DFT results

Q: What does r²SCAN+rVV10 give for Tl3BiO3 [#2]?
A: The net spin moment is 0.00 μB per atom.

Q: What does r2SCAN give for Cu4Pd12S7 [#217]?
A: The net spin moment is 0.00 μB per atom.

Task: estimate the r2SCAN result for Mn6Ni5CuAl4 [#160].
Answer: net spin moment 0.70 μB per atom

Task: estimate the r2SCAN result for BeWN2 [#186].
Answer: net spin moment 0.00 μB per atom

Task: estimate the r2SCAN result for Pt4Ag3In [#166].
Answer: net spin moment 0.00 μB per atom

Q: What does r²SCAN+U give for LaBi8Fe7(BO3)16 [#148]?
A: The net spin moment is 0.06 μB per atom.

Q: What does r2SCAN give for ordered Ge0.5Si0.5 [#119]?
A: The net spin moment is 0.00 μB per atom.

Q: What does r²SCANh give for Bi2MgTe4 [#12]?
A: The net spin moment is 0.00 μB per atom.